Computed values

formula; space group; system; functional; remark; result
unmodified copper (111); -; ordered monolayer of the carboxylic acid C8H8O2 (R-COOH → RCOO* + ½ H2, R = benzyl), Γ = 4.55 molecules nm⁻², 2/cell; rev-vdW-DF2; not checked against measurements; "grafting energy per molecule from the vapour onto the ungrafted surface (favourable when negative) -1.02 eV; reaction energy per unit area relative to the uncoated surface and gas-phase molecules (negative = favorable) -4.6 eV/nm²; WF of the uncoated surface 5.07 eV"
Ca and Si co-doped wurtzite AlN (16.7% and 16.7% of cation sites, respectively); -; (0001) epitaxial film, -3% biaxial strain, alloy modeled by one Al32Ca8Si8N48 SQS, polarization reversal of 48 formula units along the lowest path found without constraints; PBEsol; not checked against measurements; transition-state energy for polarization switching, relative to the initial polar state 68.0 meV per formula unit
Pca2_1 HfO2 with 12.5 cat.% La clustered on adjacent cation sites and compensating V_O on 3.12% of O sites; -; zero stress, Hf28La4O62 supercell, homogeneous switching via Pbcm with O atoms crossing the cation planes; r²SCAN+rVV10; "this method missed its lab check; the polar phase is strongly distorted; real films switch at far lower fields"; "theoretical intrinsic coercivity from the steepest slope of the polarization-reversal path, forward 22.7 MV/cm; theoretical intrinsic coercivity from the steepest slope of the polarization-reversal path, backward 22.7 MV/cm"
dissociation of adsorbed SiH2I2 into adsorbed SiHI2 and adsorbed H on the Si-terminated (011) surface of PtSi (b < a < c setting) precovered with 17.7 Pt per nm²; -; in-plane cell area 1.58 nm²; harmonic transition-state theory on r²SCAN+rVV10//rev-vdW-DF2; "the same calculation in rev-vdW-DF2 missed its lab check on clean surfaces' barriers; a pose with a barely broken bond is lower; an adsorbed state may be short-lived; the saddle is mainly another motion than the bond's breaking"; log10 k_b (s⁻¹ per site, unit coverages) at 300 °C 1.2
reaction Ni(acac)2* → Ni(acac)* + acac* on Al/Ni-terminated NiAl(110) precovered with 1.8 CH3CH(CH2)CH3 per nm²; -; 1.64 nm² cell, acac: acetylacetonate; harmonic transition-state theory on rev-vdW-DF2; "this method missed its lab check on clean surfaces' barriers; the barrier may be far too high, as the top wasn't joined to the reactant; no saddle, as the path falls straight to the products; may be too fast, as any rise to the separated fragments isn't counted"; "log10(k_f/s⁻¹) at 200 °C 8.2; log10(k_f/s⁻¹) at 300 °C 8.9; log10(k_f/s⁻¹) at 400 °C 9.4; common logarithm of the reaction probability per surface collision from the gas phase at 300 °C, layer blocking not included 0.0"
hexagonal lanthana; -; substitutional Ir impurity at the La site; DD-RSH-CAM; -; emission linewidth at 300 K for hole capture by the -1 charge state 0.70 eV
a free-standing (001) film of 6 cation layers cut from polar orthorhombic (Pca21) Hf0.5Zr0.5O2; -; polar axis c, Hf and Zr in alternate planes, 1×2 cell, with 2 × (OH⁻ added on the positive face and H⁺ added on the negative face), doped with 1 La for Hf and 1 F for O per 53 Å² cell, dopants in the outermost cation layer at the polarization's positive face; r²SCAN+rVV10; "not checked against measurements; sensitive to the arrangement of H; the k-mesh can miss a band edge"; "IP of the P+ surface 6.82 eV; VBM depth below the vacuum level of the negative polar face 5.74 eV; electron affinity of the positive polar surface 2.76 eV; P− surface electron affinity 1.68 eV; calculated E_gap (counting any surface states) 4.06 eV"
VN(001)/P4mm-BaTiO3(001)/VN(001) capacitor under short-circuit boundary conditions; -; thickness 16 cation planes, terminations TiO2 (bottom) and BaO (top), VN (rock salt) strained to fit the film, ideal abrupt interfaces, single domain; r²SCAN+rVV10; "not checked against measurements; carriers spilled into the film in r2SCAN+rVV10, so barriers and fields reflect a pinned band edge, not the interface"; "difference in average electron barrier height of the two interfaces (polarization up minus down) 0.14 eV; top-electrode voltage at which both polarization states are equally stable (to first order) 0.03 V"
free-standing (100) slab of polar orthorhombic (Pca21) Hf0.5Zr0.5O2 with 6 cation layers; -; c-axis polar, Hf and Zr planes alternating, 1×2 supercell, no adsorbates, 2 Nd replacing Hf plus 1 O vacancy per 51 Å² cell, dopants in the mid-film layers; r²SCAN+rVV10; "not checked against measurements; the doped film is only metastable"; "mean change on doping in the bond vectors of cation layer 1, counted from the face with the higher vacuum level before doping 0.21 Å; mean change on doping in the bond vectors of cation layer 2, counted from the face with the higher vacuum level before doping 0.54 Å; mean change on doping in the bond vectors of cation layer 3, counted from the face with the higher vacuum level before doping 0.54 Å; mean change on doping in the bond vectors of cation layer 4, counted from the face with the higher vacuum level before doping 0.15 Å; mean change on doping in the bond vectors of cation layer 5, counted from the face with the higher vacuum level before doping 0.05 Å; mean change on doping in the bond vectors of cation layer 6, counted from the face with the higher vacuum level before doping 0.03 Å"
O vacancy near an interface of the HfO2/SiO2/Si(110) stack; -; 0.5 Å into the amorphous SiO2 from interface 1, the upper (110) face of Si against SiO2, total charge 0, reaction: Si-Si + H2O → Si-OH + H-Si; HISS + transition-state theory with a kT/h prefactor; "one path at one site in one model; more than one step, with one saddle converged; not checked against measurements"; "log10 of the ZPE-corrected forward rate constant in s⁻¹ at 125 °C -27.8; log10 of the ZPE-corrected forward rate constant in s⁻¹ at 400 °C -10.9; decadic logarithm of the ZPVE-corrected rate constant of the reverse reaction in s⁻¹ at 125 °C -38.3; decadic logarithm of the ZPVE-corrected rate constant of the reverse reaction in s⁻¹ at 400 °C -17.1"
gaseous SnMe(NH2); -; name: amido(methyl)tin; binary-encounter-Bethe (BEB) theory on G0W0 levels//ωB97X-D3(BJ); not checked against measurements; energy of the electron-impact ionisation cross-section maximum 62 eV
initially bare 4H-SiC(11-20), after adsorbing 3.7 F per nm²; -; reaction HF(g) → F(surface) + 1/2 H2(g), 1.07 nm² cell; RPBE//r²SCAN+rVV10; r2SCAN+rVV10 missed its lab check on metals; ΔE_r averaged over coverage from 0 to this value -1.41 eV
interstitial H near the interface of pseudomorphic Ge on Si(001); -; 0.0 Å into the Si from interface 1, bonded to 1 Ge + 1 Si at charge +1, bonded to 1 Si at charge -1; HSE06; one site in one model; "total spin magnetic moment (q = 0) 1 μB; shortest bond length of the H atom, to Si, charge state 0 1.594 Å; net atomic charge on the H atom from IAO population analysis, charge state 0 -0.10 e; maximum on-site spin moment from Hirshfeld partitioning, on Ge, charge state 0 0.16 μB"
monoclinic hafnia; -; substitutional Ta impurity at the Hf site complexed with a substitutional Ca impurity at the Hf site, charge -2, spin 1/2, about C1 symmetry, nucleus: Hf with 7 O at 2.04 to 2.24 Å, 3.58 Å from the atom with the most spin; HSE06; -; "local spin population from Voronoi analysis 0.002 electrons; d-orbital spin population in the atom's PAW sphere 0.002 electrons"
single Ni adatom at a densely packed step edge of Rh(100); -; -; r²SCAN+rVV10; "this method missed its lab check on barriers; the program warned about an electronic state; the slab's magnetism may be an artefact"; "activation energy for adatom hopping on the upper terrace 0.865 eV; ledge diffusion barrier, hopping at the foot of the step 0.675 eV; E_a for step descent by hopping (initial state at the upper step edge) 1.179 eV; ES barrier for descent by hopping, E_saddle(step) − E_saddle(terrace) 0.405 eV; activation energy for step descent via the exchange mechanism, starting at the upper edge 1.105 eV; excess energy of the exchange-descent transition state over the terrace-diffusion transition state 0.332 eV"
O vacancy close to the Ge(001)/HfO2 interface; -; 2.4 Å into the amorphous HfO2 from interface 1, the upper (001) face of Ge against HfO2, total charge +1, reaction: H in the O vacancy → the vacancy + H on a nearby anion; HISS + transition-state theory with a kT/h prefactor; "one path at one site in one model; more than one step, with one saddle converged; a lower spin state wasn't relaxed; not checked against measurements"; "log10 of the ZPE-corrected forward rate constant in s⁻¹ at 125 °C -20.0; log10 of the ZPE-corrected forward rate constant in s⁻¹ at 400 °C -6.3"
Pd at the Mo/SiO2 coincidence phase boundary, (110) plane of Mo against the O-terminated (0001) plane of α-quartz SiO2; -; 1 solute per 1.19 nm², 17:6 surface unit cell match, twist angle 4.7°, SiO2 strain -0.9% and -4.3%; r2SCAN; "not checked against measurements; an idealized interface, with no sites tried inside the SiO2; the partner has distorted; the conductor would break within itself first; the fracture surfaces are metastable; the bare oxygen-rich face may have a lower form"; ΔE_seg^s, bulk Mo substitutional site → Mo fracture surface (negative if segregation is favored) -2.76 eV
alpha-quartz GeO2; P3121; Mg on Ge's site, net spin 4 μB at charge +2 and 3 μB at charge +1, in a metastable form at charge +2 and +1; HSE06; "the same atoms are lower as another defect; such values missed their lab check"; "energy released on relaxing charge state +2 from the equilibrium geometry of charge state +1 to its own 1.03 eV; Huang-Rhys parameter for charge state +2, from the relaxed geometry of charge state +1 34; effective phonon energy ħΩ in charge state +2, along the +2/+1 configuration coordinate 24 meV; energy released on relaxing charge state +1 from the equilibrium geometry of charge state +2 to its own 0.94 eV; Huang-Rhys parameter for charge state +1, from the relaxed geometry of charge state +2 26; effective phonon energy ħΩ in charge state +1, along the +2/+1 configuration coordinate 28 meV"
zinc-blende GaP; F-43m; Mo on Ga's site, net spin 2 μB at charge +1 and 1 μB at charge 0; DD-r²SCAN; such values missed their lab check; "emission FWHM at 0 K for electron capture in charge state +1 0.12 eV; emission linewidth at 0 K for hole capture by the 0 charge state 0.12 eV"
indium phosphide; -; In vacancy complexed with a P-on-In antisite defect, charge -1, Cs symmetry, local vibrational mode: the 3rd highest of 10 found about its light atoms; HSE06 at r²SCAN's lattice; further local modes may be missing; harmonic vibrational frequency (64-site supercell, single k-point) 390 cm^-1
silicon; -; B at a substitutional site complexed with Au at a substitutional site, M_tot = 1 μ_B at q = +1, M_tot = 2 μ_B at q = 0; DD-r²SCAN + one-dimensional multiphonon theory with HSE06 coupling; "the spin is unsure; from an extrapolated curve; such values missed their lab check badly, and real capture can be far faster"; direct multiphonon hole capture cross-section at 300 K, charge state 0 1.8e-15 cm²
aluminum nitride; P63mc, no. 186; ordered alloy with Be on 1 of 8 Al sites, WZ structure, P3m1 Al7BeN8 cell, charge state q = 0, tension ∥ [0001], other σ_ij = 0; r2SCAN; the cell distorts with no load, and only one orientation of that was followed; "ε_trans (⊥ load, ⊥ [2-1-10]) at ε_axial = +1% -0.2 %; ε_trans (⊥ load, ⊥ [2-1-10]) at ε_axial = +2.5% -0.4 %; ε_trans (⊥ load, ⊥ [2-1-10]) at ε_axial = +5% -0.7 %; ε_trans (⊥ load, ⊥ [2-1-10]) at ε_axial = +7.5% -1.0 %; ε_trans (⊥ load, ⊥ [2-1-10]) at ε_axial = +10% -1.2 %; ε_trans (⊥ load, ⊥ [2-1-10]) at ε_axial = +12.5% -1.3 %"
wurtzite AlN with Be on 4.17% of the cation sites and Ti on 4.17% of the cation sites; -; stress-free, one quasi-random Al44Be2Ti2N48 cell, single domain; r2SCAN; the same calculation in r2SCAN+rVV10 missed its lab check; "piezoelectric coefficient d33 5.4 pm/V; piezoelectric coefficient d31 -2.1 pm/V; piezoelectric coefficient d15 -2.0 pm/V; thin-film piezoelectric coefficient d33,f along c, substrate-clamped 4.16 pm/V"
hafnium silicate; I41/amd, no. 141; substitutional Ti impurity at the Hf site complexed with a substitutional P impurity at the Si site, charge -2, spin 1/2, about C1 symmetry, nucleus: Ti with 7 O at 2.05 to 2.55 Å, part of the defect and with the most spin; PBEsol on HSE06 geometries; "transition-metal guests' couplings missed their lab check; much of the isotropic part may be the PAW potential's error; the orbital term is left out, and may be large"; isotropic hyperfine parameter a for ⁴⁷Ti 39.2 MHz